Calculated properties

## caesium tellurate (#139)
mBEEF results
remark: doubtful
average electron effective mass: 0.82 m_0

## lanthanum silver oxide La$_2$Ag$_2$O$_5$ (#12), at 4 GPa
GGA-PBEsol results
frequency of the lowest Γ-point optical mode (negative values denote imaginary frequencies): 68.06 1/cm

## Fe2Ga2S5 (P-3m1)
HSE results
remark: not the ground state
highest spin magnetic moment among all atomic sites: 3.630 μB

## Zr5VC2N4 (P-6m2)
r2SCAN+SOC results
DOS near E$_F$ (about ±0.4 eV): 0.282 states/eV per atom

## hafnium niobium nitride HfNb$_2$N (#129), (001) plane strained biaxially by +1%
r2SCAN+SOC results
atomic volume: 15.2 Å3/atom

## ordered Na$_{0.5}$Li$_{0.5}$CaSb$_{0.25}$As$_{0.25}$P$_{0.5}$ (#6)
HSEsol results
reciprocal of the direction-averaged inverse hole effective mass: 0.933 m_0
G$_{VRH}$: 19.16 GPa
E$_{VRH}$: 49.23 GPa
highest zone-center phonon frequency of the computed cell: 336.1 1/cm
mixing energy relative to NaLiCa$_2$AsP and NaLiCa$_2$SbP in the Pm structure: 1.740 meV per atom
ν$_H$: 0.285

## rubidium lithium yttrium iodide Rb$_2$LiYI$_6$ (#225)
SevenNet-0 (machine-learned potential) results
remark: without LO-TO splitting
maximum zone-center phonon frequency (no LO-TO splitting): 154 1/cm

## Na4Mg2Zn2SbAs3 (Fmm2)
PET-OMAD-S (machine-learned potential) results
atomic volume: 22.7 Å3/atom

## tin lead silicide Sn$_2$PbSi (#187), -3% strain along [0001], no Poisson relaxation
HSE results
remark: without LO-TO splitting
maximum zone-center phonon frequency (no LO-TO splitting): 437 1/cm

## SnSi9 (I-4)
GGA-PBEsol results
theoretical smallest direct gap: 1.073 eV

## intermetallic Ta$_2$CrIr (#123), (001) plane strained biaxially by -1.2%
LDA results
atomic volume: 14.6 Å3/atom

## ordered Al$_{0.5}$Ga$_{0.5}$Te$_{0.25}$Se$_{0.5}$S$_{0.25}$ (#6)
mTASK results
reciprocal of the direction-averaged inverse hole effective mass: 0.543 m_0

## RuW3O8 (Immm)
LDA results
theoretical energy gap: 0.00 eV

## zirconium titanium nitride Zr$_5$TiN$_6$ (#187)
GGA-PBEsol results
DOS near E$_F$ (about ±0.4 eV): 0.292 states/eV per atom

## CsBrF$_2$ (#166), (0001) plane strained biaxially by +0.75%
AM05 results
theoretical smallest direct gap: 3.260 eV

## ordered AlAs$_{0.5}$Sb$_{0.5}$ (#160)
MGGAC results
theoretical energy gap: 1.63 eV